* Bi₆Sb₂SeS₁₁, ultrathin sheet: MACE-MPA-0 (machine-learned potential) mixing energy relative to isostructural Bi₃SbSe₆ and Bi₃SbS₆ sheets 4.868 meV per atom